Q: What does DFT (r2SCAN) give for BaLa2Ru (space group R3m)?
A: The permittivity at 633 nm (ε1) is 2.8 and the permittivity at 633 nm (ε2) is 19.